formula	system	theory	remark	result
gaseous SiCpH	name: (cyclopentadienyl)hydridosilicon	ωB97M-V//ωB97X-D3(BJ)	-	Si 3p AO contribution to the excess-electron MO (rearranged anion) 92 %; C 2p AO contribution to the excess-electron MO (rearranged anion) 5 %; r.m.s. radius of the captured electron's orbital in the anion after structural rearrangement 2.1 Å
amorphous Ta2O5 surface with an OH density of 4.7 nm⁻²	reaction C4H12NSi* + H2O → C4H13NOSi + H* at a full inhibitor layer of bis(dimethylamino)dimethylsilane (bound by SiMe2(NMe2)2 + H* → SiC4H12N* + C2H7N; 3.1 per nm²), supercell area of 1.27 nm²	r²SCAN+rVV10	one patch of a glass that a learned potential made; the slab has a lower form	Si–O separation at the saddle point for the bond that forms 1.83 Å; H–O separation at the saddle point for the bond that forms 1.87 Å; O–H separation at the saddle point for the bond that breaks 0.98 Å; Si–O separation at the saddle point for the bond that breaks 2.21 Å; TS imaginary frequency (lower bound) 96 1/cm
the aqueous half-reaction [Cu(C2H7NO)(H2O)4]²⁺ + e⁻ ⇌ [Cu(C2H7NO)(H2O)2]⁺ + 2 H2O	ligand, in any protonation state: ethanolamine	ωB97M-V/C-PCM//B3LYP-D4 with no outer waters and a literature proton hydration energy	the same calculation in ωB97M-V/SMD missed its lab check	standard-state reduction potential referenced to SHE 0.62 V
β-trisilicon tetranitride	Os on the Si site (Os_Si), spin-polarized, total moment 2 μB at charge state -4 and 1 μB at charge state -5, not the lowest-energy structure but a metastable one at charge state -4	HSE06	one charge is never the lowest (negative U); an unsure charge correction; such values missed their lab check	relaxation energy in charge state -4, from the equilibrium geometry of charge state -5 0.69 eV; SHR in charge state -4, from the geometry of charge state -5 13; ħω_eff, charge state q = -4, along the -4/-5 configuration coordinate 42 meV; relaxation energy in charge state -5, from the equilibrium geometry of charge state -4 0.74 eV; SHR in charge state -5, from the geometry of charge state -4 14; ħω_eff, charge state q = -5, along the -4/-5 configuration coordinate 44 meV
the aqueous equilibrium [Ca(H2O)9]²⁺ + NH2OH ⇌ [Ca(NH2OH)(H2O)7]²⁺ + 2 H2O	ligand, in any protonation state: hydroxylamine	PBE0-D3(BJ)/SMD//B3LYP-D4 with no outer waters	the same calculation in ωB97M-V/SMD missed its lab check; the method's mean absolute error on like measurements is 8.8 log units	log10 K_assoc at T = 25 °C 2.2
Hf on S's site in free-standing monolayer 2H-MoS2	-	rev-vdW-DF2	a lower bound, as the guest's own compounds aren't counted; not checked against measurements	neutral defect formation energy under Mo-rich conditions, with μ_Hf referenced to hcp Hf 1.37 eV; neutral defect formation energy under S-rich conditions, with μ_Hf referenced to hcp Hf 2.71 eV
abstraction HfCl4(g) + SiH3(g) → HfCl3(g) + SiH3Cl(g)	-	r²SCAN-D4//ωB97X-D3(BJ)	the same calculation in ωB97M-V missed its lab check on activation energies; the saddle lies below the separated products; strong spin-orbit coupling is left out	H(TS) − H(separated reactants) at 298 K on the doublet (S = 1/2) surface 40.2 kJ/mol
Rh(CF3C(O)CC(CF3)O)* → Rh* + CF3C(O)CC(CF3)O* on Rh(211)	-	optB88-vdW//rev-vdW-DF2	this method puts whole depositions too far uphill	surface reaction energy ΔE, each adsorbate in its own cell 0.38 eV
reaction Ru(tmm)(CO)3* → Ru(tmm)(CO)2* + CO* on Ru(0001) precovered with 7.5 H per nm²	1.59 nm² cell, tmm: trimethylenemethane	harmonic transition-state theory on RPBE//rev-vdW-DF2	an adsorbed state may be short-lived; no saddle, as the path falls straight to the products; may be too fast, as any rise to the separated fragments isn't counted	log10(kf/s⁻¹) at 200 °C 12.3; log10(kf/s⁻¹) at 300 °C 12.4; log10(kf/s⁻¹) at 400 °C 12.4
gaseous (CF3)2C=CH2⁻	doublet, anion of: hexafluoroisobutene	ωB97X-D3(BJ)	-	lowest Hirshfeld spin population on one C atom that bears no H 0.05; highest Hirshfeld spin population on one C atom that bears no H 0.21; minimum F atomic spin population (Hirshfeld) 0.00; maximum Hirshfeld net spin (α − β) at any one fluorine centre 0.02
gas-phase ion-pair formation e⁻ + CoCp(CO)(NH3) → Co(CO)(NH3)⁺ + Cp⁻ + e⁻	-	r²SCAN-D4//ωB97X-D3(BJ)	not checked against measurements; a ground state's spin is unsure	thermochemical threshold Eth(0 K) 7.27 eV
an isolated pair of neutral Ne and Os atoms	lowest electronic state found, relative to the separate atoms	scalar-relativistic ωB97M-V	not checked against measurements; lacks spin-orbit coupling, which matters here	pair interaction energy at an interatomic distance of 0.9 Å 128.5 eV; pair interaction energy at an interatomic distance of 1 Å 81.65 eV; pair interaction energy at an interatomic distance of 1.1 Å 51.92 eV; pair interaction energy at an interatomic distance of 1.2 Å 33.04 eV; pair interaction energy at an interatomic distance of 1.3 Å 21.21 eV; pair interaction energy at an interatomic distance of 1.4 Å 13.92 eV